{"compound": "antiperovskite Cr3GaN", "method": "WC", "electronic density of states near the Fermi level (within about 0.2 eV) [states/eV per atom]": 0.985}
{"compound": "LaSb3O8", "space_group": "No. 8", "method": "MACE-MPA-0 (machine-learned potential)", "remark": "without LO-TO splitting", "top zone-centre optical mode [cm⁻¹]": 777}